First-principles data

When ZrAgInAl [Pmmm] is calculated with r2SCAN+SOC, the formation enthalpy is -0.34 eV per atom. We ran HISS on Cd₂AsCl [I-42d] and found that its calculated minimum direct band gap is 1.848 eV, its GH is 9.63 GPa, its Young's modulus (Voigt–Reuss–Hill average) is 26.47 GPa, its single-crystal elastic constant C11 is 37.81 GPa, its single-crystal elastic constant C12 is 32.95 GPa and its single-crystal elastic constant C13 is 31.06 GPa. We ran r2SCAN+D3(BJ) on wurtzite AlAs [P6₃mc] and found that its formation enthalpy is -0.60 eV per atom. Measurements on AlAs (F-43m) find a formation enthalpy of -27.8 kcal/mol (298 K). When NbVN₂ [Imm2] (uniaxially strained by -1.2% along [001]) is calculated with WC, the DOS within ~0.2 eV of EF is 0.149 states/eV per atom.